Calculated properties

Compound & Symmetry & Theory & Density of states within about 0.2 eV of the Fermi energy [states/eV per atom] & Spin polarization ratio near the Fermi energy [%] & max. atomic spin moment m$_{s}$ [μ_B] \\
\hline
Mg$_{2}$Gd & #227 & rSCAN & 0.937 & 16.28 & 7.191 \\